PBEsol predicts that tetragonal TaRh (P4/mmm, #123) has a frequency of the lowest Γ-point optical mode (negative values denote imaginary frequencies) of 139.9 cm^-1.
PET-OMat-S (machine-learned potential) gives AgSn2Bi (P21/m) a frequency of the lowest Γ-point optical mode (negative values denote imaginary frequencies) of 22.27 cm^-1.
PBEsol gives hexagonal PtCd15 (P-6m2, #187) a frequency of the lowest Γ-point optical mode (negative values denote imaginary frequencies) of 39.05 cm^-1.
r²SCAN gives Sc2Hf3Fe (P63/mmc) a frequency of the lowest Γ-point optical mode (negative values denote imaginary frequencies) of 42.57 cm^-1.
r²SCAN+D3(BJ)-ATM gives monoclinic C7H4F2Se (P21/m, #11) a frequency of the lowest Γ-point optical mode (negative values denote imaginary frequencies) of 24.41 cm^-1, an average ε∞ of 3.529 and a mean long-wavelength refractive index of 1.879.
r²SCAN predicts that InGaAlSb3 (Cm) (+3% uniaxial strain along [001], other dimensions held) has a frequency of the lowest Γ-point optical mode (negative values denote imaginary frequencies) of 51.01 cm^-1.
vdW-DF predicts that NiAl3 (Pmmm) has a frequency of the lowest Γ-point optical mode (negative values denote imaginary frequencies) of 108.8 cm^-1.
rVV10 predicts that trigonal ZnNi2Br6 (P-31m, #162) has a frequency of the lowest Γ-point optical mode (negative values denote imaginary frequencies) of 67.15 cm^-1.
PBEsol gives orthorhombic LiO2Cl (Cmcm, #63) a frequency of the lowest Γ-point optical mode (negative values denote imaginary frequencies) of 52.56 cm^-1, an average ε∞ of 2.751 and a mean long-wavelength refractive index of 1.659.
PBEsol predicts that hexagonal Mn4SnC2As (P-6m2, #187) (remark: not the ground state) has a frequency of the lowest Γ-point optical mode (negative values denote imaginary frequencies) of 83.98 cm^-1.
PBEsol gives trigonal Ga2Al4AsP5 (P3m1, #156) a frequency of the lowest Γ-point optical mode (negative values denote imaginary frequencies) of 46.00 cm^-1, an average ε∞ of 9.314 and a mean long-wavelength refractive index of 3.052.
PBEsol predicts that tetragonal CuAlOTe (P4/nmm, #129) has a frequency of the lowest Γ-point optical mode (negative values denote imaginary frequencies) of -33.06 cm^-1.
PBEsol predicts that tetragonal FeCo2Ge (P4/mmm, #123) has a frequency of the lowest Γ-point optical mode (negative values denote imaginary frequencies) of 131.3 cm^-1.
PET-OMat-S (machine-learned potential) gives Lu2ZnSi2 (Immm) a frequency of the lowest Γ-point optical mode (negative values denote imaginary frequencies) of 87.21 cm^-1.
MACE-MPA-0 (machine-learned potential) predicts that monoclinic Pt3IrGe4 (C2/m, #12) has a frequency of the lowest Γ-point optical mode (negative values denote imaginary frequencies) of 11.32 cm^-1.
MACE-MPA-0 (machine-learned potential) predicts that Ti4GaC2Se (P-6m2) has a frequency of the lowest Γ-point optical mode (negative values denote imaginary frequencies) of 96.75 cm^-1.